First-principles data

IrCo2PtSi4 in Pmmm was studied in PBEsol+DMFT, where its largest screened d-shell local moment in the paramagnetic phase equals 0.359 Bohr magnetons, its largest unscreened (instantaneous) d-shell local moment equals 1.380 Bohr magnetons and its quasi-particle mass in units of the bare band mass equals 1.504.
Within PBEsol+DMFT, monoclinic ordered CoSi0.5Ge0.5 in P21 is found to have a largest screened d-shell local moment in the paramagnetic phase of 0.100 Bohr magnetons, a largest unscreened (instantaneous) d-shell local moment of 1.337 Bohr magnetons and a quasi-particle mass in units of the bare band mass of 1.319.
trigonal Fe2SrBa3Se9 in P3m1 (3 GPa) was studied in PBEsol+DMFT (remark: not the ground state), where its largest screened d-shell local moment in the paramagnetic phase equals 2.675 Bohr magnetons and its largest unscreened (instantaneous) d-shell local moment equals 2.889 Bohr magnetons.
MnFe3PtNi in Pmm2 (at 5 GPa) was studied in PBEsol+DMFT, where its largest screened d-shell local moment in the paramagnetic phase equals 1.907 Bohr magnetons and its largest unscreened (instantaneous) d-shell local moment equals 2.465 Bohr magnetons.
Within PBEsol+DMFT, trigonal TiCaSeO6 in P312 is found to have a largest screened d-shell local moment in the paramagnetic phase of 0.030 Bohr magnetons and a largest unscreened (instantaneous) d-shell local moment of 1.144 Bohr magnetons.
Within PBEsol+DMFT, cubic trinickel tetraselenide in Fd-3m is found to have a largest screened d-shell local moment in the paramagnetic phase of 0.121 Bohr magnetons, a largest unscreened (instantaneous) d-shell local moment of 1.091 Bohr magnetons and a quasi-particle mass in units of the bare band mass of 1.294.
hexagonal iron monosulfide in P-6m2 (6 GPa) was studied in PBEsol+DMFT (remark: not the ground state), where its largest screened d-shell local moment in the paramagnetic phase equals 1.387 Bohr magnetons, its largest unscreened (instantaneous) d-shell local moment equals 2.153 Bohr magnetons and its quasi-particle mass in units of the bare band mass equals 2.839.
monoclinic NiAlNa2O4 in P2/m (4 GPa) was studied in PBEsol+DMFT (remark: not the ground state), where its largest screened d-shell local moment in the paramagnetic phase equals 0.949 Bohr magnetons, its largest unscreened (instantaneous) d-shell local moment equals 1.365 Bohr magnetons and its quasi-particle mass in units of the bare band mass equals 3.588.
Within PBEsol+DMFT, WRu4Co3 in Cmm2 (at 1.5 GPa) is found to have a largest screened d-shell local moment in the paramagnetic phase of 0.335 Bohr magnetons, a largest unscreened (instantaneous) d-shell local moment of 1.551 Bohr magnetons and a quasi-particle mass in units of the bare band mass of 1.417.
Within PBEsol+DMFT, rhombohedral FeIr4 in R-3m is found to have a largest screened d-shell local moment in the paramagnetic phase of 2.069 Bohr magnetons and a largest unscreened (instantaneous) d-shell local moment of 2.561 Bohr magnetons.
Within PBEsol+DMFT, hexagonal GaNiZr in P63/mmc is found to have a largest screened d-shell local moment in the paramagnetic phase of 0.100 Bohr magnetons, a largest unscreened (instantaneous) d-shell local moment of 1.042 Bohr magnetons and a quasi-particle mass in units of the bare band mass of 1.165.
half-Heusler MnPtSn in F-43m was studied in PBEsol+DMFT, where its largest screened d-shell local moment in the paramagnetic phase equals 3.814 Bohr magnetons and its largest unscreened (instantaneous) d-shell local moment equals 3.930 Bohr magnetons.
Within PBEsol+DMFT, tetragonal SnGa3Co4 in P4/mmm is found to have a largest screened d-shell local moment in the paramagnetic phase of 0.232 Bohr magnetons, a largest unscreened (instantaneous) d-shell local moment of 1.373 Bohr magnetons and a quasi-particle mass in units of the bare band mass of 1.485.
rhombohedral Cu2LuLaO6 in R32 was studied in PBEsol+DMFT, where its largest screened d-shell local moment in the paramagnetic phase equals 0.105 Bohr magnetons, its largest unscreened (instantaneous) d-shell local moment equals 0.943 Bohr magnetons and its quasi-particle mass in units of the bare band mass equals 1.319.
Within PBEsol+DMFT, Fe6Co2PdNi in P4mm is found to have a largest screened d-shell local moment in the paramagnetic phase of 2.664 Bohr magnetons and a largest unscreened (instantaneous) d-shell local moment of 2.842 Bohr magnetons.
tetragonal Co5Pt2Fe3 in P4/mmm was studied in PBEsol+DMFT, where its largest screened d-shell local moment in the paramagnetic phase equals 2.358 Bohr magnetons and its largest unscreened (instantaneous) d-shell local moment equals 2.643 Bohr magnetons.
Within PBEsol+DMFT, tetragonal CuCrNb4B4 in P4/m is found to have a largest screened d-shell local moment in the paramagnetic phase of 0.063 Bohr magnetons, a largest unscreened (instantaneous) d-shell local moment of 1.828 Bohr magnetons and a quasi-particle mass in units of the bare band mass of 1.100.
monoclinic Cu4PtRh3 in P2/m was studied in PBEsol+DMFT, where its largest screened d-shell local moment in the paramagnetic phase equals 0.205 Bohr magnetons, its largest unscreened (instantaneous) d-shell local moment equals 1.275 Bohr magnetons and its quasi-particle mass in units of the bare band mass equals 1.168.
tetragonal Ni4Fe3Co in P4/mmm was studied in PBEsol+DMFT, where its largest screened d-shell local moment in the paramagnetic phase equals 2.241 Bohr magnetons and its largest unscreened (instantaneous) d-shell local moment equals 2.595 Bohr magnetons.
Within PBEsol+DMFT, cubic perovskite SrNbO3 in Pm-3m (at 5 GPa) is found to have a largest screened d-shell local moment in the paramagnetic phase of 0.159 Bohr magnetons, a largest unscreened (instantaneous) d-shell local moment of 1.491 Bohr magnetons and a quasi-particle mass in units of the bare band mass of 1.200.
Within PBEsol+DMFT, monoclinic CrV2TiN4 in P2/m is found to have a largest screened d-shell local moment in the paramagnetic phase of 2.239 Bohr magnetons and a largest unscreened (instantaneous) d-shell local moment of 2.643 Bohr magnetons.
hexagonal V3TiC2N2 in P-6m2 was studied in PBEsol+DMFT, where its largest screened d-shell local moment in the paramagnetic phase equals 0.414 Bohr magnetons, its largest unscreened (instantaneous) d-shell local moment equals 1.752 Bohr magnetons and its quasi-particle mass in units of the bare band mass equals 1.399.
cubic Mn4WHf in F-43m (uniaxial [111] strain of +4.5%, laterally clamped) was studied in PBEsol+DMFT, where its largest screened d-shell local moment in the paramagnetic phase equals 0.942 Bohr magnetons, its largest unscreened (instantaneous) d-shell local moment equals 2.245 Bohr magnetons and its quasi-particle mass in units of the bare band mass equals 1.797.
Within PBEsol+DMFT, orthorhombic Cu2MgO3 in Cmmm is found to have a largest screened d-shell local moment in the paramagnetic phase of 0.734 Bohr magnetons and a largest unscreened (instantaneous) d-shell local moment of 0.903 Bohr magnetons.
orthorhombic CoMnSi in Pnma (uniaxial [010] strain of +2%, laterally clamped) was studied in PBEsol+DMFT, where its largest screened d-shell local moment in the paramagnetic phase equals 3.039 Bohr magnetons and its largest unscreened (instantaneous) d-shell local moment equals 3.304 Bohr magnetons.
Within PBEsol+DMFT, monoclinic Rh2CrTe4 in C2/m (under biaxial strain of -3% in the (100) plane) is found to have a largest screened d-shell local moment in the paramagnetic phase of 3.184 Bohr magnetons and a largest unscreened (instantaneous) d-shell local moment of 3.452 Bohr magnetons.
Within PBEsol+DMFT, cubic Tl12Mn in Im-3 is found to have a largest screened d-shell local moment in the paramagnetic phase of 3.997 Bohr magnetons and a largest unscreened (instantaneous) d-shell local moment of 4.058 Bohr magnetons.
Within PBEsol+DMFT, MnPd2Pt9 in P4/mmm (on the lattice of MnCo2Pt9) is found to have a largest screened d-shell local moment in the paramagnetic phase of 3.974 Bohr magnetons and a largest unscreened (instantaneous) d-shell local moment of 4.079 Bohr magnetons.
Within PBEsol+DMFT, tetragonal Pd3Ni3Ta2Mg4 in P4/mmm is found to have a largest screened d-shell local moment in the paramagnetic phase of 0.075 Bohr magnetons, a largest unscreened (instantaneous) d-shell local moment of 0.990 Bohr magnetons and a quasi-particle mass in units of the bare band mass of 1.113.
tetragonal SnZnTi6 in P4/mmm (under biaxial strain of -0.75% in the (001) plane) was studied in PBEsol+DMFT, where its largest screened d-shell local moment in the paramagnetic phase equals 0.258 Bohr magnetons, its largest unscreened (instantaneous) d-shell local moment equals 1.708 Bohr magnetons and its quasi-particle mass in units of the bare band mass equals 1.289.
Within PBEsol+DMFT, cubic ZnMnIn2F6 in Fm-3m is found to have a largest screened d-shell local moment in the paramagnetic phase of 4.904 Bohr magnetons and a largest unscreened (instantaneous) d-shell local moment of 4.914 Bohr magnetons.
rhombohedral Fe3PO7 in R3m (at the lattice parameters of Ni3PO7) was studied in PBEsol+DMFT, where its largest screened d-shell local moment in the paramagnetic phase equals 4.653 Bohr magnetons and its largest unscreened (instantaneous) d-shell local moment equals 4.684 Bohr magnetons.